α-cristobalite SiO2(101) with 4.9 single silanols per nm², reaction O-SiH(NMe2)2* + OH → O-SiH(NMe2)(OH)* + NMe2 (ligand's substitution by a radical; following O-H* + SiH(NMe2)3 → O-SiH(NMe2)2* + HNMe2; the grafted Si is bonded to one O of the surface), 1.63 nm² cell by HSE06-D3(BJ)//r²SCAN+rVV10 with a ωB97M-V cluster correction (remark: not checked against measurements; an electron probably moves, or a bond changes, on adsorption; the surface has already gained unpaired spins) → adsorption energy before reaction (negative if bound) -1.86 eV